[r2SCAN+rVV10 on rescaled rev-vdW-DF2 geometries] outward diffusion of O at the Si-terminated C49-TiSi2(021) surface, axes a < c < b, 1.2 O atoms/nm², from its most stable site up to 2.37 Å deep to that on the surface (remark: not checked against measurements; the real surface would probably be partly covered by its own adatoms; metastable, as a structure with a displaced host atom lies lower; the saddle leads to a state with a displaced host atom): overall activation barrier Ea (not ZPE-corrected) = 0.39 eV
[DFT (r2SCAN)] amorphous GaZnO_x (Ga/Zn = 5/1), Ga atom (bonded to 4 O; 2.44 Å from the defect) at interstitial H (charge +1; as a hydroxyl; nearest metals Ga at 2.4 Å, Ga at 2.4 Å, Ga at 2.5 Å, Ga at 2.9 Å and Zn at 3.1 Å) (remark: such values missed their lab check; a learned potential made the glass): ⁷¹Ga quadrupolar coupling constant C_Q = -36.1 MHz, EFG asymmetry parameter η = 0.89